When LaAgCu in C2/m is calculated with DFT (PBEsol), the compression modulus is 74 GPa.